Li interstitial at the (a+c)-type threading dislocation of mixed character in aluminum nitride in P6₃mc (b = 1/3⟨11-23⟩, line direction [0001], slip plane (1-100), lowest-energy core found, one defect every 10.0 Å along the line) was studied in DFT (r2SCAN), where its shortest interatomic distance from Li in the bulk crystal (charge state +1) equals 1.92 angstrom and its Löwdin charge of Li in the bulk, charge state +1 equals 0.85 e.